O3-NaRhO<sub>2</sub> by LAK (remark: doubtful: it includes the strain energy of another functional's geometry) => ΔE<sub>f</sub> -1.53 eV/atom
LiNbIrAl in F-43m, cubic by DFT-PBEsol => ΔE<sub>f</sub> -0.64 eV/atom